First-principles data

At the r2SCAN level, Y3Cu in Pnma shows a principal component of the electric field gradient at the copper site of 5.44 ×10²¹ V/m², an asymmetry parameter η of the Cu EFG tensor of 0.20, an abs(C_Q) for Cu of 29.0 MHz and a max. NQR freq. (Cu) of 14.6 MHz.
According to r²SCAN+rVV10, Ca4ScSe5 in I4/mmm has an imaginary part of the dielectric constant due to interband transitions at 0.5 eV of 0.04, an imaginary part of the dielectric constant due to interband transitions at 0.75 eV of 10, an imaginary part of the dielectric constant due to interband transitions at 1 eV of 4.6, an imaginary part of the dielectric constant due to interband transitions at 1.25 eV of 2.0, an imaginary part of the dielectric constant due to interband transitions at 1.5 eV of 0.79 and an imaginary part of the dielectric constant due to interband transitions at 2 eV of 0.42.
According to r2SCAN, HfCo2Cu in P4/mmm has an average QTAIM charge of Hf of 1.52 e, an average QTAIM charge of Co of -0.53 e and an average QTAIM charge of Cu of -0.46 e.
At the r2SCAN level, Pt12AuIn3 in P4/mmm, No. 123 shows an imaginary part of the dielectric constant due to interband transitions at 0.5 eV of 108, an imaginary part of the dielectric constant due to interband transitions at 0.75 eV of 72, an imaginary part of the dielectric constant due to interband transitions at 1 eV of 40, an imaginary part of the dielectric constant due to interband transitions at 1.25 eV of 35, an imaginary part of the dielectric constant due to interband transitions at 1.5 eV of 31 and an imaginary part of the dielectric constant due to interband transitions at 2 eV of 28.
At the HSE06 level, Cs2IrI2Br4 in I4/mmm, No. 139 shows a calculated E_g (one spin channel) of 2.26 eV.
According to r²SCAN+rVV10, AgInSnTe4 in I-4 has a shear modulus G of 14.9 GPa, a Young's modulus E of 38.3 GPa, a Poisson's ratio σ of 0.28, a D_calc of 5.93 g/cm3, a bulk modulus under hydrostatic loading of 29.4 GPa and a Ranganathan–Ostoja-Starzewski anisotropy index of 0.94.
According to r²SCAN+SOC, CsBeVO4 in Pnma has a spin splitting of the valence band of 0.00 meV, a spin-splitting parameter α of the valence band of 0.00 eV Å, a conduction-band spin splitting of 0.00 meV and a linear spin-splitting coefficient of the conduction band of 0.00 eV Å.
According to r²SCAN+U, Li3Cr2(CO3)2(PO4)2 in P1 has a magnetization M of 0.22 μ_B/atom.
According to r²SCAN+SOC, NaLi4ReO6 in C2/m, No. 12 has a SOC-corrected r2SCAN band gap of 2.63 eV.
At the r2SCAN level, Ca2Au3Sb in Fmmm, No. 69 shows an unscreened Drude ħω_p of 3.54 eV, a smallest principal value of unscreened ħω_p of 1.26 eV, a first (lowest) plasmon energy of 11.48 eV, a LSPR quality factor −ε′/ε″ (λ = 633 nm) of 0.03, a total solar absorptance of an opaque surface of 46 % and a visible transmittance T_vis at a film thickness of 10 nm of 31 %.
According to r2SCAN, BaAmO3 in C2/c, No. 15 has an O 2p orbital occupancy per atom of 4.8 and a barycentre of the filled part of the O 2p band referenced to the valence band edge E_v of -3.01 eV.
According to r2SCAN, NdNiGa in Pnma has an unscreened Drude ħω_p of 2.82 eV, a first (lowest) plasmon energy of 13.81 eV, a total solar absorptance of an opaque surface of 45 %, a visible transmittance T_vis at a film thickness of 10 nm of 22 %, a hyperbolic window width of 0.00 eV and a mean interband ε″ (800–2500 nm) of 32.